At the DFT-r2SCAN level, CaLaAu [#189] shows a net spin magnetisation including spin-orbit coupling of 0.00 μB per formula unit.
According to DFT-r2SCAN, ThNb3O9 [#11] has a net spin magnetisation including spin-orbit coupling of 1.00 μB per formula unit.
At the r²SCAN+rVV10 level, Ba3Ir [#193] shows a net spin magnetisation including spin-orbit coupling of 0.00 μB per formula unit.
According to DFT-r2SCAN, Sc7Hf [#225] has a net spin magnetisation including spin-orbit coupling of 2.16 μB per formula unit.